{"compound": "Sn₅B₂O₁₃", "space_group": "#3", "method": "r²SCAN", "density [g/cm³]": 5.91, "energy above competing phases [meV/atom]": 60, "cohesive energy [eV/atom]": 5.26}